Computed values

## 4H-SiC (P6_3mc), F substituting for C (F_C), polytype 4H, h site of the C sublattice, charge q = +1, relaxed geometry with off-site F
PBEsol results
remark: from a small supercell, whose images affect the defect strongly; rough, as an atom is too loosely held to be harmonic
F–Si stretching force constant for the nearest Si among the neighbors of F and of its initial site: 5.9 eV/Å²
F–Si bond-stretching force constant k (2nd closest Si among the neighbours of F and of its original site): 0.2 eV/Å²
radial force constant for the 3rd to 4th shortest F–Si contacts (counting Si atoms neighbouring F or its unrelaxed site): 2.0 eV/Å²
F–C stretching force constant for the nearest C among the neighbors of F and of its initial site: 4.1 eV/Å²

## c-Si, substitutional F atom (F_Si), neutral charge state, 1 unpaired electron, off-site F, resembling a vacancy–interstitial pair
PBEsol results
remark: rough, as its spin state depends on the k-points; rough, as an atom is too loosely held to be harmonic
F–Si stretching force constant for the nearest Si among the neighbors of F and of its initial site: 18.4 eV/Å²
k_stretch(F–Si) for the 2nd–3rd nearest Si neighbouring F or its starting site: 0.1 eV/Å²
longitudinal spring constant between fluorine and its 4th nearest silicon atom among the neighbors of its relaxed and initial positions: 0.6 eV/Å²